Simulation summary

- TaHf2W3 [P4/mmm], on the lattice of TaNb2W3: HSE06 (remark: without LO-TO splitting) highest phonon wavenumber at q = 0 (without LO–TO splitting) 188 1/cm
- Na3LuBr6 [R3]: HSE06 (remark: without LO-TO splitting) highest phonon wavenumber at q = 0 (without LO–TO splitting) 169 1/cm
- YScAl2N4 [P4mm]: PBEsol (remark: without LO-TO splitting) highest phonon wavenumber at q = 0 (without LO–TO splitting) 801 1/cm
- MgCdSSe [P3m1], +2% biaxial strain in the (0001) plane: PBEsol (remark: without LO-TO splitting) highest phonon wavenumber at q = 0 (without LO–TO splitting) 314 1/cm